amorphous In-Ga-Zn-O (In:Ga:Zn = 1:1:4), O atom (bonded to 3 In and 1 Ga; 2.83 Å from the defect) at an O vacancy (charge +2; the missing O was bonded to 1 In and 3 Zn; nearest metals Zn at 2.4 Å, Zn at 2.4 Å, Zn at 2.4 Å, In at 2.6 Å and Zn at 3.1 Å) / r²SCAN (remark: such values missed their lab check; a learned potential made the glass; includes a lasting rearrangement of the glass) / C_Q(¹⁷O) 2.40 MHz / EFG asymmetry parameter η 0.74
amorphous SiO2 with 4.1 OH per 100 Å² of surface, NH3 adsorbed on a full inhibitor layer of acetic acid (bound by AcOH + OH* → C2H3O2* + H2O; 3.4 per nm²), A = 1.45 nm² per cell / r2SCAN+rVV10 (remark: this method missed its lab check on layers' densities and losses; one patch of a glass that a learned potential made; the slab has a lower form) / ΔE_ads for the molecularly adsorbed state (negative = stable) -0.53 eV
clean monoclinic HfO2(-111), ordered monolayer of the carboxylic acid C9H18O2 (R-COOH → RCOO* + H*, R = octyl, H* on a surface anion), molecules packed at 2.29 per nm², 1 to a cell / rev-vdW-DF2 (remark: this kind of calculation missed its lab check; such changes were mostly too negative) / work function change upon coating (vacuum level shift, no band bending) -1.33 eV
W (110), bare, reaction benzaldehyde → C7H5O* + H* (by C-H scission), at a gas pressure of 10 Pa, in a 1.13 nm² simulation cell / transition-state theory on r2SCAN+rVV10 (remark: this method missed its lab check on sticking probabilities; a lower path may exist) / activation energy of the reaction from the adsorbed state, from the local Arrhenius slope at 250 °C 0.56 eV / log10(ν / s⁻¹) of the reaction out of the adsorbed state at 250 °C 13.2 / log10 of the first-order rate constant for reaction of the adsorbed species, in s⁻¹, at 250 °C 7.9 / log k_b (base 10, backward reaction, s⁻¹) at 250 °C 3.0 / base-10 logarithm of the reactive sticking coefficient, 250 °C 0.0